DFT results

Compound  Symmetry  Case  Theory  Remark  Result
zincblende GeSi  -  Sc incorporated on the Ge sublattice  r²SCAN with HSE06 band edges  a further charge may be stable; this method missed its lab check  highest stable defect charge state 0.00 e; lowest stable charge state -1 e
GaInO4Zn  R3m  Bi incorporated on the Ga sublattice  hybrid DFT (HSE06)  a further charge may be stable  highest stable defect charge state 2 e; lowest stable charge state 0.00 e
GeSi3  P-4m2  Rh incorporated on the Si sublattice, ordered alloy, 1c site with 4 Si nearest neighbors at an average distance of 2.36 Å  r²SCAN with HSE06 band edges  this method missed its lab check  highest stable defect charge state 1 e; lowest stable charge state -1 e
cubic SrTiO3  Pm-3m  Nb on Ti's site  hybrid DFT (HSE06)  a further charge may be stable; this method missed its lab check  highest stable defect charge state 1 e; lowest stable charge state 0.00 e
2H-MoSe2  P63/mmc  Hf on Mo's site  hybrid DFT (HSE06)  a lower state may be missing  highest stable defect charge state 0.00 e
CuAu-ordered AlAs2Ga  P-4m2  Be incorporated on the Al sublattice, ordered alloy  DD-RSH-CAM  this method missed its lab check  highest stable defect charge state 0.00 e; lowest stable charge state -1 e
baddeleyite-type HfO2  -  Ta incorporated on the Hf sublattice  hybrid DFT (HSE06)  this method missed its lab check  highest stable defect charge state 1 e; lowest stable charge state -1 e
gamma-InSe  R3m  B incorporated on the Se sublattice, at the 3a Wyckoff position with 3 In nearest neighbours, average distance 2.65 Å  r²SCAN+rVV10 with HSE06 band edges  -  highest stable defect charge state 0.00 e; lowest stable charge state -1 e
diamond-cubic Ge  Fd-3m  Pt substitutional  r²SCAN with HSE06 band edges  a further charge may be stable; this method missed its lab check  highest stable defect charge state 0.00 e; lowest stable charge state -1 e
diamond cubic Si  Fd-3m  Te on Si's site  hybrid DFT (HSE06)  a further charge may be stable  highest stable defect charge state 2 e; lowest stable charge state 0.00 e
4H-CSi  -  Ta incorporated on the C sublattice, at the 2a Wyckoff position with 4 Si nearest neighbours, average distance 1.89 Å  hybrid DFT (HSE06)  a further charge may be stable  highest stable defect charge state 3 e; lowest stable charge state -1 e
cubic AsB  -  interstitial W atom  hybrid DFT (HSE06)  a lower state may be missing; a charge may not be stable; this method missed its lab check  highest stable defect charge state 2 e
zincblende AsIn  -  interstitial Mn atom  r²SCAN+rVV10 with HSE06 band edges  a lower state may be missing; a further charge may be stable; this method missed its lab check  highest stable defect charge state 2 e; lowest stable charge state 1 e
WO3  P21/c  interstitial Li  hybrid DFT (HSE06)  a lower state may be missing; this method missed its lab check  highest stable defect charge state 1 e; lowest stable charge state 0.00 e
AlAs4In3  P-43m  S incorporated on the As sublattice, ordered alloy  hybrid DFT (HSE06)  this method missed its lab check  highest stable defect charge state 1 e; lowest stable charge state 0.00 e
zinc-blende GaSb  F-43m  interstitial Cl  hybrid DFT (HSE06)  a lower state may be missing; this method missed its lab check  highest stable defect charge state 1 e; lowest stable charge state -1 e
bixbyite In2O3  Ia-3  Pb incorporated on the In sublattice, 24d site, 6-fold O coordination, mean distance 2.19 Å  DD-RSH-CAM  a further charge may be stable; this method missed its lab check  highest stable defect charge state 1 e; lowest stable charge state 0.00 e
Al5O12Y3 garnet  -  interstitial Cl atom  DD-RSH-CAM  a lower state may be missing; a further charge may be stable; this method missed its lab check  highest stable defect charge state 3 e
bixbyite O3Sc2  -  Cu incorporated on the Sc sublattice, at the 8a Wyckoff position with 6 O nearest neighbours, average distance 2.12 Å  hybrid DFT (HSE06)  a charge may not be stable; the carriers may be the host's own; this method missed its lab check  highest stable defect charge state 2 e
monoclinic O2Zr  P2_1/c  P incorporated on the Zr sublattice  DD-RSH-CAM  this method missed its lab check  highest stable defect charge state 1 e; lowest stable charge state -1 e
wurtzite GaN  P63mc  B on N's site  r²SCAN with HSE06 band edges  a further charge may be stable  highest stable defect charge state 4 e; lowest stable charge state -2 e
rutile O2Sn  -  F incorporated on the O sublattice  r²SCAN with HSE06 band edges  a further charge may be stable; this method missed its lab check  highest stable defect charge state 1 e; lowest stable charge state 0.00 e
B4C  Cm  interstitial Ni atom  r²SCAN with HSE06 band edges  a lower state may be missing; a charge may not be stable  highest stable defect charge state 2 e; lowest stable charge state -2 e
alpha-Ga2O3  R-3c  Ni on Ga's site  r²SCAN with HSE06 band edges  a further charge may be stable; this method missed its lab check  highest stable defect charge state 1 e; lowest stable charge state -1 e
zincblende BP  -  Ta incorporated on the B sublattice  r²SCAN with HSE06 band edges  -  highest stable defect charge state 2 e; lowest stable charge state 0.00 e
3R-MoS2  -  Cl incorporated on the S sublattice, at the 3a Wyckoff position with 3 Mo nearest neighbours, average distance 2.40 Å  hybrid DFT (HSE06)  this method missed its lab check  highest stable defect charge state 1 e
Dy2O3  Ia-3  Sb on Dy's site, on the 8a site with 6 O neighbours at a mean 2.28 Å  hybrid DFT (HSE06)  -  highest stable defect charge state 2 e; lowest stable charge state -2 e
α-O2Te  -  interstitial Zn atom  hybrid DFT (HSE06)  a further charge may be stable; a lower state may be missing; this method missed its lab check  highest stable defect charge state 2 e; lowest stable charge state 0.00 e
α-OSn  P4/nmm  interstitial P atom  DD-RSH-CAM  a further charge may be stable; a lower state may be missing; this method missed its lab check  highest stable defect charge state 0.00 e; lowest stable charge state -1 e
α-GeTe  R3m  Li incorporated on the Ge sublattice  DD-RSH-CAM  this method missed its lab check  highest stable defect charge state 0.00 e; lowest stable charge state -1 e
MgAl2O4 spinel  Fd-3m  Cu on Mg's site  hybrid DFT (HSE06)  this method missed its lab check  highest stable defect charge state 1 e; lowest stable charge state -1 e
cubic InP  F-43m  interstitial H atom  hybrid DFT (HSE06)  -  highest stable defect charge state 1 e; lowest stable charge state -1 e